Computed values

Compound; Symmetry; Case; Functional; Remark; Result
trigonal W3MoS3Se5; P3m1; -3% uniaxial strain along [11-20], other dimensions held; PBE+D3(BJ); -; "mean distance to the closest neighbouring atom 2.456 Å; shortest Se nearest-neighbour distance 2.510 Å; maximum first-shell Se–neighbour separation r_max 2.538 Å"
orthorhombic magnesium hafnate; Cmce; -; LAK; doubtful: it includes the strain energy of another functional's geometry; E_f -3.47 eV per atom
monoclinic cuprous chromite; C2/m; -; DFT-PBE; -; ⟨d_NN⟩ (Cu site, 2-fold coordination) 1.864 Å
rhombohedral Bi3Se4; R-3m; -; DFT (LDA); -; mean density of states in a window of roughly ±0.2 eV centred on E_F 0.410 states/eV per atom